GGA-PBEsol gives hexagonal Pb3S2Te (P6_3mc) a lowest optical phonon at the zone centre (negative if imaginary) of 13.75 cm⁻¹, a mean electronic relative permittivity of 9.893 and a long-wavelength refractive index (mean over directions) of 3.145.

AM05 predicts that tetragonal AgPd2W (P4/mmm) (at 16 GPa) has a density of states within about 0.2 eV of the Fermi level of 0.928 states/eV per atom and a mean Fermi velocity of 3.731 10⁵ m/s.